[HSE06] near-interfacial V_O defect (neighbor substitution: 2 Hf → 2 Al) in the all-amorphous HfO2/In2O3 heterostructure, at a depth of 5.4 Å in amorphous HfO2 from interface 1 (remark: one site in one model; shallow levels aren't counted; includes a wider rearrangement of the stack): equilibrium charge state over the entire bandgap of amorphous In2O3 = 0.00 e